HfO2 [Pca2_1], Hf monovacancy (V_Hf), spin magnetic moments of 1 and 0 μB in charge states -1 and -2, respectively by HISS (remark: such values missed their lab check) -> vertical luminescence energy for conduction-band electron capture, initial defect charge -1 2.83 eV, vertical photoionization energy for electron emission from charge state -2 6.19 eV, vertical PL energy, valence band hole captured by the defect at q = -2 0.78 eV, Franck-Condon photoionization energy for hole release from charge -1 4.13 eV